Calculated properties

With DFT-PBEsol, we obtain for a neutral La-on-Al antisite defect (LaAl) (5-fold site) in La₂Pt₄Al₃Si in P4̄m2 (30-atom cell, from the pure elements) a ΔEf of 1.69 eV.

With DFT-PBEsol, we obtain for a neutral missing Cs atom (VCs) in CsKS in P4/nmm (24-atom cell, from the pure elements) a ΔEf of 2.80 eV.

With PET-MAD-S 1.6 (machine-learned potential), we obtain for a neutral In-on-Nb antisite defect (InNb) in NbCuIn₂ in P4/mmm (32-atom cell, from the pure elements) a ΔEf of 2.00 eV.

With r2SCAN+rVV10, we obtain for neutral interstitial O (Oᵢ) in Ni₂B in Pnma (24-atom cell, Ni-rich) (remark: doubtful: it includes the strain energy of another functional's geometry) a ΔEf of 0.64 eV.

With DFT-HSE06, we obtain for a neutral Mg-on-Se antisite defect (MgSe) (site 2 of 4) in Mg₃Cd₃Se₄Te₂ in P3m1 (48-atom cell, from the pure elements) (remark: doubtful: it includes the strain energy of another functional's geometry) a ΔEf of 5.66 eV.

With MACE-MPA-0 (machine-learned potential), we obtain for a neutral missing N atom (VN) (site 2 of 4) in Ga₅Al₃N₄P₄ in Pm (32-atom cell, from the pure elements) a ΔEf of 2.15 eV.

With SevenNet-l3i5 (machine-learned potential), we obtain for a neutral Pt interstitial in Ca4Pt3 in R-3m (28-atom cell, Pt-rich) a ΔEf of -1.26 eV.

With optB88-vdW, we obtain for a neutral missing C atom (VC) (next to 3 Hf and 3 Sc) in Sc₃HfSn₂C₂ in P3m1 (32-atom cell, from the pure elements) (remark: doubtful: it includes the strain energy of another functional's geometry) a ΔEf of 3.20 eV.

With DFT-HSE06, we obtain for a neutral missing Zr atom (VZr) in Zr₂In₉ in P3̄ (33-atom cell, In-rich) (remark: doubtful: it includes the strain energy of another functional's geometry) a ΔEf of 0.18 eV.

Calculations on a neutral N interstitial in MgRuAs in Pnma (24-atom cell, from the pure elements) with r2SCAN-L (remark: doubtful: it includes the strain energy of another functional's geometry) yield a ΔEf of 1.08 eV.

With MACE-MPA-0 (machine-learned potential), we obtain for a neutral Zr-on-Ti antisite defect (ZrTi) (site 2 of 2) in ZrTiN₂ in P3̄m1 (48-atom cell, from the pure elements) a ΔEf of 0.26 eV.

Calculations on a neutral Al-on-Zn antisite defect (AlZn) in Ir₂ZnAl in P4/mmm (32-atom cell, from the pure elements) with DFT-HSE06 (remark: doubtful: it includes the strain energy of another functional's geometry) yield a ΔEf of -1.98 eV.

Calculations on a neutral missing O atom (VO) (site 2 of 2) in Sc₂PbZrO₆ in R3 (30-atom cell, from the pure elements) with vdW-DF (remark: doubtful: it includes the strain energy of another functional's geometry) yield a ΔEf of 5.89 eV.

Calculations on a neutral Cu interstitial in Ga4Al3Sb7 in R3 (28-atom cell, from the pure elements) with r2SCAN+rVV10 (remark: doubtful: it includes the strain energy of another functional's geometry) yield a ΔEf of 1.87 eV.

Calculations on a neutral missing Al atom (VAl) (4-fold site) in RhZn₂Al₆ in P31m (27-atom cell, from the pure elements) with DFT-PBEsol yield a ΔEf of 1.38 eV.

Calculations on a neutral missing C atom (VC) in Zr₅AlC₂ in P6̄m2 (32-atom cell, from the pure elements) with DFT-PBEsol yield a ΔEf of 2.76 eV.